Simulation summary

| Compound | Symmetry | Functional | States at the Fermi level [per eV per atom] |
|---|---|---|---|
| Hf3AsN | Cmcm | r2SCAN meta-GGA | 0.28 |